the reaction TiCpCl2* → TiCl2* + (Cp)* on Si-terminated TiSi(210) (axes b < c < a) by rev-vdW-DF2 (remark: DFT didn't follow the whole path) → stretched Ti-C bond length in the TS geometry (bond breaking) 2.38 angstrom, modulus of the imaginary harmonic frequency of the transition structure on a rigid slab 35 cm-1, net QTAIM charge on the adsorbate in the transition state -0.48 e, ΔZPE‡ (forward) -0.06 eV
reaction Ti(cyclo[CCHCHCHCH])(Cp)* → Ti(Cp)* + cyclo[CCHCHCHCH]* on Si/Ti-terminated C54-TiSi2(131) (axes a < b < c) by rev-vdW-DF2 (remark: the saddle has no imaginary mode on a rigid slab) → stretched Ti-C bond length in the TS geometry (bond breaking) 3.05 angstrom, net QTAIM charge on the adsorbate in the transition state -0.44 e, ΔZPE‡ (forward) 0.00 eV
reaction Ti(CH3)2Cp2* + H* → Ti(CH3)Cp2* + CH4* on N/Ti-terminated TiN(100) by rev-vdW-DF2 → stretched Ti-C bond length in the TS geometry (bond breaking) 2.75 angstrom, length of the forming C-H bond in the transition state 1.54 angstrom, modulus of the imaginary harmonic frequency of the transition structure on a rigid slab 1168 cm-1, net QTAIM charge on the adsorbate in the transition state -0.15 e, ΔZPE‡ (forward) 0.00 eV